Within LDA, a two-dimensional structure of ZnIn2S4 (remark: doubtful) is found to have a work function of 6.67 eV.